Calculated properties

1. wurtzite-structure AlN containing 16.7 at.% zinc and 16.7 at.% silicon relative to total cations, (0001) film, in-plane biaxial strain -3%, a single quasi-random Al32Zn8Si8N48 configuration, best (lowest) unconstrained path found for reversing P in 48 f.u.: LDA (remark: not checked against measurements) ferroelectric switching barrier 103.5 meV per formula unit